Compound & Case & Functional & Remark & Al-Cl distance in the transition state (breaking bond) [Å] & Magnitude of the transition state's imaginary frequency (rigid slab) [cm-1] & Net Bader charge on the adsorbate in the transition state [e] & Zero-point correction to the forward barrier [eV] \\
\hline
surface reaction Al(CH$_3$)$_2$BrCl* → Al(CH$_3$)$_2$Br* + Cl* on aluminum-terminated D023-ZrAl$_3$(110) & - & rev-vdW-DF2 & - & 2.50 & 66 & -0.99 & -0.01 \\
the reaction Al(dmap)Cl2* → Al(dmap)Cl* + Cl* on Al-terminated NiAl(100) & dmap: 1-dimethylamino-2-propoxide & rev-vdW-DF2 & - & 3.04 & 48 & -1.60 & 0.00 \\
Al(CH$_3$)$_2$Cl* → Al(CH$_3$)$_2$* + Cl* on Al$_3$Ta(110), Al-terminated, 3.6 N(CH$_3$)$_2$ nm⁻² precoverage & 1.4 nm² of surface per periodic cell & rev-vdW-DF2 & the layer rearranges into a higher form than its reference, and a lower one may exist & 3.34 & 52 & -0.92 & -0.05 \\